Computed values

Crystal & Space group & Functional & Electronic density of states N(E$_{F}$) with SO coupling [per eV per atom] & SOC-corrected cohesive energy [eV atom⁻¹] \\
\hline
triclinic Co$_{5}$Ni$_{4}$Pt & #1 & r2SCAN meta-GGA & 0.88 & 4.67 \\